Calculated properties

At the PET-MAD-S 1.6 (machine-learned potential) level, Ca2Zn2SeTe3 [Cm] shows an energy of formation of -1.2 eV per atom.